1. orthorhombic Ge3NiPd2Ti3 (space group No. 38): r2SCAN+SOC mean atomic volume 14.9 Å3/atom
2. trigonal LiMgNaS2 (space group No. 156): PET-MAD-S 1.6 (machine-learned potential) C44 20.82 GPa, isotropic Poisson ratio (VRH) 0.238, polycrystalline longitudinal sound velocity 5.855 km s⁻¹, S-wave velocity of the polycrystalline material 3.433 km s⁻¹, Debye temperature Θ_D from the average sound velocity 421.2 K
3. rhombohedral ordered Sb2S0.5Se1.5Te (space group No. 160): HSE06+D3(BJ) formation enthalpy -0.21 eV/atom
4. rhombohedral Mo2Ti3 (space group No. 166): r2SCAN meta-GGA lattice parameter a 4.494 Å, lattice parameter c 13.90 Å, crystallographic density D_x 6.878 g/cc, mean nearest-neighbour (NN) spacing 2.641 Å, minimum first-shell distance around Ti 2.672 Å, maximum distance from Ti to its first-shell neighbors 3.209 Å
5. tetragonal ordered Ge0.25Si0.75 (space group No. 115), pressure: 2 GPa: HSE06 hybrid DFT calculated band gap 0.92 eV
6. MoWGe4 (space group Cmmm): r2SCAN meta-GGA (remark: without LO-TO splitting) highest optical phonon frequency at Γ 269 1/cm
7. tetragonal Rh4Ru2Sc3Zr3 (space group No. 139): MACE-MPA-0 (machine-learned potential) min. optical phonon freq. at Γ (imag. as negative) 81.36 1/cm
8. rhombohedral Al2B2GaSb5 (space group No. 160): r2SCAN meta-GGA formation enthalpy 0.14 eV/atom
9. monoclinic Al2GaN2P (space group No. 4): r2SCAN meta-GGA crystallographic density D_x 3.793 g/cc, mean nearest-neighbour (NN) spacing 1.987 Å, lattice parameter a 5.813 Å, b-axis lattice constant 5.433 Å, lattice parameter c 5.817 Å, β angle of the conventional unit cell 119.5 °
10. rhombohedral Ga2O5Zn2 (space group No. 160), +3% isotropic strain within the (10-10) plane: DD-r2SCANH+SOC calculated direct gap E_g,dir 3.697 eV
11. monoclinic Ge7S2Se2Te3 (space group No. 12): PET-OMAD-S (machine-learned potential) modulus of rigidity (Hill average) 30.22 GPa, VRH Young's modulus 75.74 GPa, isotropic Poisson ratio (VRH) 0.253, polycrystalline longitudinal sound velocity 3.963 km s⁻¹, S-wave velocity of the polycrystalline material 2.279 km s⁻¹, Debye temperature Θ_D from the average sound velocity 266.1 K
12. orthorhombic AlGaN3Sc (space group No. 44): HSE06 hybrid DFT calculated band gap 2.97 eV